{"compound": "tetragonal BaIrRhC₂", "space_group": "I4̄m2, #119", "system": "in the BaIrRhB₂ lattice", "method": "LAK", "density of states within about 0.2 eV of the Fermi energy [states/eV per atom]": 0.235}
{"compound": "orthorhombic Zr₄N", "space_group": "Cmmm, #65", "method": "HISS", "density of states within about 0.2 eV of the Fermi energy [states/eV per atom]": 0.277}
{"compound": "cubic TaIn", "space_group": "P2₁3, #198", "method": "LDA", "density of states within about 0.2 eV of the Fermi energy [states/eV per atom]": 0.890}
{"compound": "tetragonal BaZnGa₂Al", "space_group": "I4̄m2, #119", "method": "r2SCAN+SOC", "density of states within about 0.2 eV of the Fermi energy [states/eV per atom]": 0.324}